Calculations on a C atom (bonded to 3 H and O; one of 4 alike) of intact adsorbed Hf(OMe)4 on hydroxylated monoclinic ZrO2(-111), with 4.5 bridging OH per nm² (coverage 0.75 per nm²) with r2SCAN on r2SCAN+rVV10 geometries (remark: a bond of the surface opens) yield a Bader atomic charge q(C) in the electronic ground state of 0.56 e, a QTAIM charge of C in the presence of the core hole, including the hole's charge of -0.52 e, a Bader electron gain ΔN of the adsorbate in response to core ionization (overestimates the transferred charge) of 0.15 and a range of initial-state C 1s core-level shifts among like atoms (max − min) of 0.40 eV.